[DFT-PBEsol] A15 Nb3Te, substitutional Cl on the Te site (Cl_Te), site fraction 1/16 (remark: doubtful): substitution energy E_sub = 2.28 eV
[DFT (LDA)] La2Fe2Al2C (C2/m, #12), (010) face, film thickness 4.2 Å (remark: doubtful: it includes the strain energy of another functional's geometry): surface energy = 1.61 J/m²
[DFT-r2SCAN] Sr3Ga3N5 (P-1, #2), neutral N vacancy (V_N) (site 2 of 5), 44-atom supercell: total magnetization of the cell = 1 μ_B, largest atomic spin magnetic moment = 0.084 μ_B
[DFT-r2SCAN] GaSi3C3N (Pm, #6), substitutional In on the Ga site (In_Ga), site fraction 1/4: cell parameter a = 5.106 angstrom, b-axis length = 3.107 angstrom, lattice parameter c = 5.405 angstrom, average bond length at the dopant site (4 nearest neighbors) = 2.141 angstrom, relative change in volume per atom = 1.917 %